Calculated properties

When the reaction MoBr4(g) + Si3H8(g) → MoSi2(s) + SiBr4(g) + 4 H2(g) is calculated with r2SCAN+rVV10//rev-vdW-DF2 (remark: this method missed its lab check, putting depositions too far uphill), the reaction energy without zero-point or thermal corrections is -3.94 eV, the ΔG_rxn (200 °C, each gas at 1 bar) is -5.15 eV, the ΔG_rxn (300 °C, each gas at 1 bar) is -5.37 eV and the ΔG_rxn (400 °C, each gas at 1 bar) is -5.59 eV.
We ran rev-vdW-DF2 on the reaction 14 Mo2N(s) + Mo(CO)6(g) → 6 Mo2C(s) + 3 MoO2(s) + 14 MoN(s) (remark: this method missed its lab check, putting depositions too far uphill) and found that its reaction energy without zero-point or thermal corrections is -12.94 eV, its ΔG_rxn (200 °C, each gas at 1 bar) is -10.34 eV, its ΔG_rxn (300 °C, each gas at 1 bar) is -9.77 eV and its ΔG_rxn (400 °C, each gas at 1 bar) is -9.19 eV.
We ran rev-vdW-DF2 on the reaction RuCp2(g) + chd(g) → Ru(s) + C6H6(g) + 2 CpH(g) (chd: 1,3-cyclohexadiene) (remark: this method missed its lab check, putting depositions too far uphill) and found that its reaction energy without zero-point or thermal corrections is -0.13 eV.
We ran RPBE//rev-vdW-DF2 on the reaction Cu(P(CH3)3)(acac)(g) + 7/4 O2(g) → Cu(s) + CH3C(O)CHCO(g) + P(CH3)3(g) + CO2(g) + 3/2 H2O(g) (acac: acetylacetonate) (remark: this method missed its lab check, putting depositions too far uphill) and found that its reaction energy without zero-point or thermal corrections is -5.89 eV, its ΔG_rxn (200 °C, each gas at 1 bar) is -7.24 eV, its ΔG_rxn (300 °C, each gas at 1 bar) is -7.50 eV and its ΔG_rxn (400 °C, each gas at 1 bar) is -7.76 eV.